Simulation summary

Calculations on the (110) surface plane of Rh₈Ti [I4/mmm, no. 139] (film thickness 11.4 Å) with GGA-PBEsol yield a vacuum work function of 4.97 eV.
Calculations on the (010) surface plane of Pd₂SiYb [Pnma, no. 62] (film thickness 3.4 Å) with HSE06 hybrid DFT yield a vacuum work function of 4.55 eV.
Calculations on a (100) film of Ta4W (about 7 Å thick ({210} on the underlying cubic axes), with Nb for the outermost Ta) with r2SCAN meta-GGA yield a vacuum work function of 3.93 eV.
With HISS+SOC, we obtain for the (110) surface plane of AuZr₃ [P4/mmm, no. 123] (film thickness 9.0 Å) a vacuum work function of 3.86 eV.